{"compound": "Ta6W5Al intermetallic", "space_group": "Immm", "system": "(001) facet, 13.6 Å film", "method": "DFT-PBEsol", "surface energy [J/m2]": 3.19}
{"compound": "La2PdAgGe2", "space_group": "P-6m2", "system": "(11-20) surface, 4.4 Å film", "method": "WC", "remark": "doubtful: it includes the strain energy of another functional's geometry", "surface energy [J/m2]": 1.26}
{"compound": "CaCu2Al intermetallic", "space_group": "P6_3/mmc", "system": "(10-10) facet, 3.6 Å film", "method": "DFT-PBEsol", "surface energy [J/m2]": 1.47}
{"compound": "Ti3TaNb2Ru6", "space_group": "P-3m1", "system": "(10-10) surface, 11.4 Å film", "method": "DFT-HSE06", "remark": "doubtful: it includes the strain energy of another functional's geometry", "surface energy [J/m2]": 2.56}
{"compound": "CaZnSbH", "space_group": "R-3m", "system": "(11-20) surface, 10.8 Å film", "method": "DFT-HSE06", "surface energy [J/m2]": 0.50}
{"compound": "LaTi2Ga4", "space_group": "I4/mmm", "system": "(100) surface, 10.3 Å film", "method": "DFT-r2SCAN", "surface energy [J/m2]": 1.43}
{"compound": "Zr2TaRh intermetallic", "space_group": "P4/mmm", "system": "(110) facet, 4.6 Å film", "method": "DFT-HSE06", "remark": "doubtful: it includes the strain energy of another functional's geometry", "surface energy [J/m2]": 1.76}
{"compound": "AgCu8 intermetallic", "space_group": "R-3", "system": "(10-11) facet, 11.3 Å film", "method": "SG4", "remark": "doubtful: it includes the strain energy of another functional's geometry", "surface energy [J/m2]": 1.92}
{"compound": "Cr3Pd2", "space_group": "I4/mmm", "system": "(110) surface, 7.8 Å film", "method": "DFT-r2SCAN", "surface energy [J/m2]": 2.22}
{"compound": "gold oxide AuO", "space_group": "C2/c", "system": "(001) facet, 5.1 Å film", "method": "mBEEF", "remark": "doubtful: it includes the strain energy of another functional's geometry", "surface energy [J/m2]": 1.00}
{"compound": "InGa4NAs4(010) surface", "space_group": "Cm", "system": "7.8 Å film", "method": "DFT-PBEsol", "surface energy [J/m2]": 0.51}
{"compound": "ThCrS3", "space_group": "Pnma", "system": "(100) surface, 10.6 Å film", "method": "DFT-HSE06", "remark": "not the ground state; doubtful: it includes the strain energy of another functional's geometry", "surface energy [J/m2]": 0.55}
{"compound": "Mg3WN3", "space_group": "Cmcm", "system": "(001) surface, 6.6 Å film", "method": "DFT-HSE06", "remark": "doubtful: it includes the strain energy of another functional's geometry", "surface energy [J/m2]": 1.04}
{"compound": "strontium gallium antimonide SrGaSb", "space_group": "Pnma", "system": "(100) facet, 12.1 Å film", "method": "DFT-PBEsol", "surface energy [J/m2]": 0.80}
{"compound": "AgZn4 intermetallic", "space_group": "C2/m", "system": "(001) facet, 11.0 Å film", "method": "PET-MAD-S 1.6 (machine-learned potential)", "surface energy [J/m2]": 0.95}
{"compound": "cobalt ruthenium phosphide CoRuP2", "space_group": "P2_1/m", "system": "(001) facet, 17.3 Å film", "method": "DFT-HSE06", "remark": "doubtful: it includes the strain energy of another functional's geometry", "surface energy [J/m2]": 1.83}
{"compound": "hafnium iron platinum antimonide Hf2FePtSb2", "space_group": "I-42d", "system": "(110) facet, 6.6 Å film", "method": "vdW-DF-cx", "remark": "doubtful: it includes the strain energy of another functional's geometry", "surface energy [J/m2]": 1.97}
{"compound": "ordered InTe0.4Se0.2S0.4(11-20) surface", "space_group": "R-3m", "system": "4.1 Å film", "method": "rev-vdW-DF2", "remark": "doubtful: it includes the strain energy of another functional's geometry", "surface energy [J/m2]": 0.28}
{"compound": "Ca2Mg6Y intermetallic", "space_group": "P6/mmm", "system": "(11-20) facet, 13.6 Å film", "method": "DFT-HSE06", "remark": "doubtful: it includes the strain energy of another functional's geometry", "surface energy [J/m2]": 0.85}
{"compound": "Sc2Ni6Si", "space_group": "C2/m", "system": "(001) surface, 10.7 Å film", "method": "DFT-r2SCAN", "surface energy [J/m2]": 1.79}
{"compound": "TaFe", "space_group": "Pm-3m", "system": "(110) surface, 6.4 Å film", "method": "DFT (LDA)", "surface energy [J/m2]": 2.60}
{"compound": "Ti5MnIr6 intermetallic", "space_group": "P2/m", "system": "(001) facet, 6.6 Å film", "method": "MACE-MPA-0 (machine-learned potential)", "remark": "not the ground state", "surface energy [J/m2]": 2.10}
{"compound": "CoV intermetallic", "space_group": "Pm-3m", "system": "(110) facet, 6.1 Å film", "method": "SevenNet-l3i5 (machine-learned potential)", "surface energy [J/m2]": 2.44}
{"compound": "TaRh intermetallic", "space_group": "P4/mmm", "system": "(101) facet, 18.2 Å film", "method": "PET-OMAD-S (machine-learned potential)", "remark": "doubtful: this method may have relaxed the cell to another structure than the given one", "surface energy [J/m2]": 2.34}